First-principles data

## HfPtCuSi<sub>2</sub> (hafnium platinum copper silicide) (I-4m2, no. 119)
TM results
formation energy: -0.72 eV/atom